Within r2SCAN+rVV10, Sn₂OF₂ [C2/m] is found to have a calculated band gap of 2.62 eV.

ZrCu₂Cd [Fm3̄m] was studied in DFT-r2SCAN, where its formation energy equals -0.17 eV/atom.

Within DFT-r2SCAN, SrLaPt2P2 [P63/mmc] is found to have a magnetic moment of 0.00 μB/atom.

the Pt₅CdSi (112) surface [P4/mmm] was studied in DFT-r2SCAN, where its work function equals 5.17 eV.

Ag₂HgGeTeS₃ [Cm] was studied in an optimally tuned hybrid (PBE-based), where its tuned share of exact exchange at short range equals 28.6 % and its spread of the Wannier function that it's tuned on equals 2.98 Å².

Within DFT-r2SCAN, Ca₇Pd₈GeTe₈O₄₈ [P3] is found to have a formation energy of -1.43 eV/atom.

Within r2SCAN+rVV10, K₂P₂S₆ [Immm] is found to have a bulk modulus of 17 GPa.

The point defect Ge_Te in Cd₄Te₃Se [P4̄3m] was studied in the study of a defect (r2SCAN+rVV10, against HSE06's band edges), where its defect's formation energy in mid-gap, under the growth that favours it equals 2.03 eV.

Zr₅InPb₃ [P6₃/mcm] was studied in DFT-r2SCAN, where its elongation of the equilibrium shape equals 1.03, its flatness of the equilibrium shape equals 1, its share of the equilibrium shape on its main form of face equals 44 %, its mean surface energy of the equilibrium shape equals 1.295 J/m², its formation energy of a 5 nm particle equals -0.176 eV per atom and its sphericity of the equilibrium shape equals 0.94.

ZrSiTe [P4/nmm] was studied in r2SCAN+D4, where its calculated band gap equals 0.00 eV.

the LiPdSi (101̄2) surface [P6₃/mmc] was studied in DFT-r2SCAN, where its work function equals 4.11 eV.

the CaMg₇Ga₁₆Si₈As₃₂ (102) surface [I4̄2m] was studied in DFT-r2SCAN, where its surface energy equals 0.83 J/m2.